DFT (r2SCAN) predicts that RuCo3NiAg3 (P1, no. 1) (remark: doubtful) has an energy of mixing from RuCo4Ag3 and RuNi4Ag3 in the Cm structure of 1.714 meV/atom.